Simulation summary

CsBiTe2 in R3m was studied in vdW-DF-C09 (remark: doubtful: it includes the strain energy of another functional's geometry), where its energy of formation equals -0.70 eV/atom.